pyrite-type PtSb2 [Pa-3] was studied in SCAN, where its density of states within about 0.4 eV of the Fermi level equals 0.143 states/eV per atom. Within PBEsol, B2 RuAl is found to have a density of states within about 0.4 eV of the Fermi level of 0.734 states/eV per atom, a Drude plasma energy (mean over directions) of 7.871 eV and a resistivity times mean free path, ρλ (mean over directions) of 5.533 10⁻¹⁶ Ω m². Within PBE, a neutral nitrogen-site vacancy (VN) in scandium titanium nitride ScTiN2 [R-3m, #166] (28 atoms/cell) is found to have a density of states within about 0.4 eV of the Fermi level of 0.306 states/eV per atom. Zr substituting for Hf in C15 HfW2 [Fd-3m] (1 in 8) was studied in r²SCAN, where its density of states within about 0.4 eV of the Fermi level equals 0.415 states/eV per atom.